formula & symmetry & functional & N_5d(E$_F$) of Ba in states/(eV·Ba atom) & N_4d(E$_F$) of Pd in states/(eV·Pd atom) & N_5d(E$_F$) of Pt in states/(eV·Pt atom) & N_3p(E$_F$) of Al in states/(eV·Al atom) \\
\hline
Ba$_2$PdPt$_3$Al$_4$ & P$\bar{4}$m2, No. 115 & r²SCAN & 0.55 & 0.20 & 0.28 & 0.57 \\